Simulation summary

Task: estimate the BLYP result for BaAg$_2$SnSe$_4$ in I$\bar{4}$, #82 (remark: doubtful: the cell's symmetry or starting geometry may have kept it from a lower structure).
Answer: electronic density of states near the Fermi level (within about 0.4 eV) 0.432 states/eV per atom

Task: estimate the r²SCAN result for AuPbAs in P213.
Answer: electronic density of states near the Fermi level (within about 0.4 eV) 0.441 states/eV per atom, G$_{VRH}$ 15.90 GPa, polycrystalline Young's modulus (Hill) 44.45 GPa, elastic stiffness constant C$_{11}$ 109.4 GPa, elastic stiffness constant C$_{12}$ 54.21 GPa and elastic stiffness constant C$_{44}$ 10.80 GPa

Q: What does r²SCAN give for BaSrAu2Si2 in P-6m2?
A: The electronic density of states near the Fermi level (within about 0.4 eV) is 0.556 states/eV per atom.

Q: What does OFR2 give for MnFe$_{11}$Ir$_4$ in Pm$\bar{3}$m, #221 (+1.6% biaxial strain in the (001) plane, other dimensions held)?
A: The electronic density of states near the Fermi level (within about 0.4 eV) is 0.805 states/eV per atom, the spin polarization near the Fermi level is 11.60 %, the largest on-site spin moment is 3.032 μB, the energy difference ΔE with respect to the unstrained lattice is 8.724 meV/atom and the mean in-plane stress (negative in compression) is 7.267 GPa.

Q: What does r²SCAN give for Ba4NiAgO8 in Cmmm (+1% uniaxial strain along [100])?
A: The electronic density of states near the Fermi level (within about 0.4 eV) is 0.616 states/eV per atom, the spin polarization near the Fermi level is -26.94 %, the largest on-site spin moment is 0.265 μB, the energy difference ΔE with respect to the unstrained lattice is 0.263 meV/atom and the uniaxial stress σ (positive in tension) is 1.219 GPa.

Q: What does r2SCAN+SOC give for Ba$_5$Sr$_3$Ca$_2$Zn$_2$ in Imm2, #44?
A: The electronic density of states near the Fermi level (within about 0.4 eV) is 1.194 states/eV per atom.

Q: What does r²SCAN give for MnNi$_2$Sb in P4/mmm, #123 (on the lattice of MnNi2As)?
A: The electronic density of states near the Fermi level (within about 0.4 eV) is 0.523 states/eV per atom and the largest on-site spin moment is 3.382 μB.

Task: estimate the LDA result for Fe$_9$Co$_2$Ni in P4/mmm, #123.
Answer: electronic density of states near the Fermi level (within about 0.4 eV) 0.986 states/eV per atom, spin polarization near the Fermi level -23.13 % and largest on-site spin moment 2.520 μB

Task: estimate the mTASK result for Ba$_7$Bi$_3$N$_2$ in I4/mmm, #139.
Answer: electronic density of states near the Fermi level (within about 0.4 eV) 0.614 states/eV per atom

Task: estimate the HSE06 result for MgHfPtZn in F$\bar{4}$3m, #216.
Answer: electronic density of states near the Fermi level (within about 0.4 eV) 0.317 states/eV per atom

Task: estimate the AM05 result for NbCo2 in P63/mmc.
Answer: electronic density of states near the Fermi level (within about 0.4 eV) 1.472 states/eV per atom, spin polarization near the Fermi level -5.82 % and largest on-site spin moment 0.565 μB

Q: What does HSEsol give for NbW$_3$S$_4$Se$_4$ in Imm2, #44 (+3% uniaxial strain along [001], other dimensions held)?
A: The electronic density of states near the Fermi level (within about 0.4 eV) is 0.237 states/eV per atom.

Task: estimate the N12 result for Mo₃ReS₆Te₂ in Imm2, No. 44 (+1.5% (010) biaxial strain).
Answer: electronic density of states near the Fermi level (within about 0.4 eV) 0.367 states/eV per atom

Q: What does PBEsol give for BaFe$_4$O$_7$ in P6$_3$/m, #176 (+0.75% uniaxial strain along [1-100]) (remark: not the ground state)?
A: The electronic density of states near the Fermi level (within about 0.4 eV) is 0.706 states/eV per atom, the spin polarization near the Fermi level is -57.23 % and the largest on-site spin moment is 3.385 μB.

Q: What does WC give for Au$_3$Ge in I4/mcm, #140 (at 9 GPa)?
A: The electronic density of states near the Fermi level (within about 0.4 eV) is 0.358 states/eV per atom.

Task: estimate the AM05 result for MnBPb in P2$_1$/m, #11 (spins parallel).
Answer: electronic density of states near the Fermi level (within about 0.4 eV) 0.705 states/eV per atom, spin polarization near the Fermi level -28.90 % and largest on-site spin moment 2.250 μB

Task: estimate the r²SCAN result for Mg$_2$Mo$_4$NiRh$_5$ in I4/mmm, #139 (-2% biaxial strain in the (001) plane).
Answer: electronic density of states near the Fermi level (within about 0.4 eV) 0.628 states/eV per atom and mean in-plane stress (negative in compression) -7.863 GPa

Q: What does HSE06 give for Ni$_5$In$_2$ in Cccm, #66?
A: The electronic density of states near the Fermi level (within about 0.4 eV) is 0.454 states/eV per atom.

Task: estimate the SOGGA result for La$_4$GePTe$_2$ in Cmmm, #65.
Answer: electronic density of states near the Fermi level (within about 0.4 eV) 0.393 states/eV per atom

Task: estimate the WC result for Ba2AgGa2O6 in C2/m.
Answer: electronic density of states near the Fermi level (within about 0.4 eV) 0.188 states/eV per atom

Q: What does WC give for CrRhNi$_2$ in F222, #22 (+2.4% biaxial strain in the (001) plane)?
A: The electronic density of states near the Fermi level (within about 0.4 eV) is 1.363 states/eV per atom and the largest on-site spin moment is 1.623 μB.

Q: What does r2SCAN+D3(BJ) give for Hf$_3$ZrSe$_3$Te$_5$ in P3m1, #156 (at 4 GPa)?
A: The electronic density of states near the Fermi level (within about 0.4 eV) is 0.218 states/eV per atom.

Q: What does HISS+SOC give for TiMo$_{15}$ in Pm$\bar{3}$m, #221 (remark: doubtful)?
A: The electronic density of states near the Fermi level (within about 0.4 eV) is 0.365 states/eV per atom.

Q: What does PBEsol+SOC give for LuB$_{12}$ in Fm$\bar{3}$m, #225?
A: The electronic density of states near the Fermi level (within about 0.4 eV) is 0.074 states/eV per atom.

Task: estimate the PBEsol result for Au$_8$Ag$_3$ in C2/m, #12.
Answer: electronic density of states near the Fermi level (within about 0.4 eV) 0.272 states/eV per atom, G$_{VRH}$ 31.06 GPa, polycrystalline Young's modulus (Hill) 87.50 GPa, Poisson's ratio (Hill) 0.408, longitudinal wave velocity of the polycrystalline aggregate 3.438 km/s and transverse elastic wave velocity in the polycrystal 1.352 km/s

Task: estimate the HSE06 result for Ta$_2$TiNb$_{12}$ in I4/m, #87 (-1.5% uniaxial strain along [001]).
Answer: electronic density of states near the Fermi level (within about 0.4 eV) 1.166 states/eV per atom, energy difference ΔE with respect to the unstrained lattice 1.647 meV/atom and uniaxial stress σ (positive in tension) -2.025 GPa

Q: What does rMS-RPBEl give for Ge$_3$Sn$_8$C in P3m1, #156 (-1.5% biaxial strain in the (0001) plane)?
A: The electronic density of states near the Fermi level (within about 0.4 eV) is 0.173 states/eV per atom.

Q: What does HSE06 give for SnSi4C in P3m1 (-2% biaxial strain in the (0001) plane)?
A: The electronic density of states near the Fermi level (within about 0.4 eV) is 0.184 states/eV per atom.

Q: What does LDA give for Pt$_5$Zn$_3$ in Pbam, #55?
A: The electronic density of states near the Fermi level (within about 0.4 eV) is 0.541 states/eV per atom.

Task: estimate the LDA result for Si$_5$Ge$_6$C in Pm, #6.
Answer: electronic density of states near the Fermi level (within about 0.4 eV) 0.070 states/eV per atom

Q: What does r²SCAN give for Ti$_2$FePd$_9$ in P4/mmm, #123?
A: The electronic density of states near the Fermi level (within about 0.4 eV) is 0.476 states/eV per atom, the spin polarization near the Fermi level is -19.23 % and the largest on-site spin moment is 3.569 μB.

Q: What does HSE06 give for Nb$_4$Co$_3$Ni$_3$Al$_2$ in Pm, #6?
A: The electronic density of states near the Fermi level (within about 0.4 eV) is 0.756 states/eV per atom.